First-principles data

| Compound | Space group | System | Theory | Remark | Result |
|---|---|---|---|---|---|
| Ti2MoSi | Ama2 | - | DFT-r2SCAN | the magnetic order is undecided | net spin moment 0.00 μB per atom |
| zinc blende MgSe | F-43m | temperature: 300 | DFT-HSE06 | - | lattice thermal conductivity along the c axis at room temperature (BTE, HSE06) 25.49 W/(m K) |
| Pd5Ca(0001) | P6/mmm | - | DFT-r2SCAN | - | surface energy 1.45 J/m^2 |
| Mn2Rb4Cs2O5(2 1 1) | P42/mnm | - | r²SCAN+U | - | surface energy 0.34 J/m^2 |
| Ir2AlO6 | Pnnm | - | DFT-r2SCAN | - | mass density 9.26 g/cc; energy relative to competing phases 35 meV atom⁻¹; atomization energy per atom 5.42 eV per atom; DOS(EF) 0.32 per eV per atom |
| WBO4 | I41/amd | temperature: 300 | Boltzmann equation in r²SCAN+U | - | mean relative phonon linewidth at room temperature (BTE, r2SCAN+U) 0.64 %; coherence fraction κC/κL at room temperature (r2SCAN+U, BTE) 0.73 % |
| Sc2SeS | R3m | - | derived from Boltzmann transport at a constant relaxation time (r²SCAN's bands fitted to HSE06's, with spin-orbit coupling), and from Boltzmann transport with scattering in proportion to the density of states (r²SCAN's bands fitted to HSE06's, with spin-orbit coupling) | - | intrinsic (undoped) Seebeck coefficient S at room temperature (consensus of both models) -7 uV/K |
| Be2SiO4 | Pmn21 | - | DFT-r2SCAN | - | net spin moment 0.00 μB per atom |